{"compound": "Cd₃PtAu₂", "space_group": "P4/mmm", "method": "OFR2", "D(E) averaged from about 0.2 eV below to about 0.2 eV above E_F [states/eV per atom]": 0.313}
{"compound": "NiAuPd₃Al", "space_group": "P6̄m2", "method": "DFT (r2SCAN)", "V/N [Å3/atom]": 14.7}
{"compound": "TaWN₂", "space_group": "P3̄m1", "system": "keeping the TaNbN₂ lattice", "method": "DFT (r2SCAN)", "⟨d_NN⟩ [angstrom]": 2.230, "average W-site bond length (6 nearest neighbors) [angstrom]": 2.219}
{"compound": "VTe2", "space_group": "P-6m2", "system": "on the lattice of MoTe2", "method": "r²SCAN+rVV10", "⟨d_NN⟩ [angstrom]": 2.696, "average V-site bond length (6 nearest neighbors) [angstrom]": 2.697}
{"compound": "Cd₃Se₂Te", "space_group": "P3̄m1", "method": "rev-vdW-DF2", "θ_D from elastic constants [K]": 218.4}
{"compound": "Hf₃O", "space_group": "P3̄1c", "method": "DFT (PBEsol)", "D(E) averaged from about 0.4 eV below to about 0.4 eV above E_F [states/eV per atom]": 0.437}
{"compound": "Ba₂Bi₂S₇", "space_group": "Imma", "method": "DFT (PBEsol)", "remark": "doubtful", "D(E) averaged from about 0.4 eV below to about 0.4 eV above E_F [states/eV per atom]": 0.245}
{"compound": "Sc₅As₄Te", "space_group": "Immm", "method": "PET-OMat-S (machine-learned potential)", "wavenumber of the lowest-lying optical phonon at the Brillouin zone centre (negative if imaginary) [cm-1]": 71.85}